Calculated properties

Within LDA, Cs₂SN₂ in R3̄m, rhombohedral is found to have a formation energy of -0.78 eV/atom.

Rb₂AsCl₅ in I4mm, tetragonal was studied in vdW-DF-cx, where its formation energy equals -1.51 eV/atom.

Hf₂Zn₂SO₅ in P1, triclinic was studied in PBEsol, where its bulk modulus B0 equals 169 GPa.

Ta₂TiCN₂ in P3m1, trigonal (lattice parameters set to TiW₂CN₂ values) was studied in optB86b-vdW, where its theoretical E_gap equals 0.00 eV.

Within PET-OMat-S+D3(BJ) (machine-learned potential), BiIn₃ZnTe₄ in P1, triclinic is found to have a G_VRH of 15.23 GPa, a Young's modulus (Voigt–Reuss–Hill average) of 38.26 GPa, a νH of 0.256, an aggregate compressional wave velocity VP of 2.759 km/s, a polycrystalline transverse sound velocity of 1.579 km/s and a Debye characteristic temperature from elastic data of 161.1 K.

ZnK₂O₂ in Ibam, orthorhombic was studied in r²SCAN, where its formation energy equals -1.48 eV/atom.

ZnSe₂C₂O₆F₆ in R3̄, rhombohedral was studied in SevenNet-0+D3(BJ) (machine-learned potential), where its V/N equals 13.8 Å³/atom.

Within r2SCAN+D3(BJ), BiMg₄SbN₆ in Cm, monoclinic is found to have a mean electronic dielectric constant ε∞ of 5.718 and a static refractive index n(0) averaged over directions of 2.391.